DFT results

We ran DFT-r2SCAN on Ru₂CoTa₃ [Cmmm, #65] and found that its nearest-neighbour Ta–Co distance is 2.63 Å and its nearest-neighbour Ta–Ru distance is 2.69 Å.
When V₄GeC₂As [P6̄m2, #187] is calculated with DFT-r2SCAN, the C_abs/V of a small sphere in water (400–700 nm) is 15 μm²/μm³ and the C_abs/V of a small sphere in water (700–1350 nm) is 4.7 μm²/μm³.
When Ca6Ag2NS [P21/c] is calculated with r2SCAN+rVV10, the volume per atom is 26 Å^3/atom.
We ran DFT-r2SCAN on Ag9Zn2Al [P4/mmm] and found that its reflectance dip wavelength is 580 nm and its reflectance at the dip is 75 %.